Simulation summary

GaN(0001) surface with OH on 75 % of the outermost Ga atoms and H₂O on the remaining 25 %, recoil ejection of H2O from the surface, kick along the outward normal to the group H2O as a whole, which has 1 O-Ga bond to the surface and whose O lies 0.52 Å below the highest atom, 1.05 nm² cell at 0 K / r²SCAN molecular dynamics (remark: not checked against measurements; may be off, as the trajectory didn't conserve energy well) / estimated outward kinetic energy of the ejected H₂O after a recoil of 2.574 eV 0.07 eV